r2SCAN gives tetragonal LaY2Ag [#99] a number of electrons in occupied 5d states per La atom of 2.4, a barycentre of the filled part of the La 5d band referenced to the Fermi energy of -1.18 eV, a number of electrons in occupied 4f states per La atom of 0.1, a barycentre of the filled part of the La 4f band referenced to the Fermi energy of -0.86 eV, a number of electrons in occupied 4d states per Y atom of 2.0 and a barycentre of the filled part of the Y 4d band referenced to the Fermi energy of -1.04 eV.
r2SCAN gives tetragonal ZrCoNi2 [#123] a number of electrons in occupied 4d states per Zr atom of 3.3, a barycentre of the filled part of the Zr 4d band referenced to the Fermi energy of -3.11 eV, a number of electrons in occupied 3d states per Co atom of 7.9, a barycentre of the filled part of the Co 3d band referenced to the Fermi energy of -1.85 eV, a number of electrons in occupied 3d states per Ni atom of 8.8 and a barycentre of the filled part of the Ni 3d band referenced to the Fermi energy of -2.21 eV.
r2SCAN+rVV10 predicts that monoclinic Ba9La2S12 [#12] has a number of electrons in occupied 5p states per Ba atom of 6.0, a Ba 5p-band center vs. VBM (occupied states) of -11.52 eV, a number of electrons in occupied 5d states per La atom of 1.7, a number of electrons in occupied 4f states per La atom of 0.2, a La 4f-band center vs. VBM (occupied states) of -0.55 eV and a number of electrons in occupied 3p states per S atom of 5.3.
r2SCAN+rVV10 gives monoclinic C16H12N4O4Zn [#15] a number of electrons in occupied 2p states per N atom of 3.5, a N 2p-band center vs. VBM (occupied states) of -5.38 eV, a number of electrons in occupied 1s states per H atom of 0.7 and a H 1s-band center vs. VBM (occupied states) of -6.27 eV.
r2SCAN+U predicts that orthorhombic TlSr2CoO5 [#36] has a number of electrons in occupied 6s states per Tl atom of 0.9, a Tl 6s-band center vs. VBM (occupied states) of -5.27 eV, a number of electrons in occupied 6p states per Tl atom of 0.8, a Tl 6p-band center vs. VBM (occupied states) of -2.65 eV, a number of electrons in occupied 3d states per Co atom of 6.9 and a Co 3d-band center vs. VBM (occupied states) of -4.33 eV.
r2SCAN+rVV10 predicts that triclinic C17H15N3S2 [#2] has a number of electrons in occupied 2p states per C atom of 2.8, a C 2p-band center vs. VBM (occupied states) of -4.98 eV, a number of electrons in occupied 1s states per H atom of 0.7, a H 1s-band center vs. VBM (occupied states) of -5.94 eV, a number of electrons in occupied 2p states per N atom of 3.5 and a N 2p-band center vs. VBM (occupied states) of -5.43 eV.
r2SCAN gives monoclinic Ti2Cr4Zn3C3 [#15] a number of electrons in occupied 2p states per C atom of 3.3 and a barycentre of the filled part of the C 2p band referenced to the Fermi energy of -4.36 eV.
r2SCAN predicts that rhombohedral LaAlH6 [#166] has a number of electrons in occupied 5d states per La atom of 1.8, a La 5d-band center vs. VBM (occupied states) of -2.52 eV, a number of electrons in occupied 4f states per La atom of 0.2, a La 4f-band center vs. VBM (occupied states) of -1.13 eV, a number of electrons in occupied 3p states per Al atom of 1.8 and an Al 3p-band center vs. VBM (occupied states) of -3.10 eV.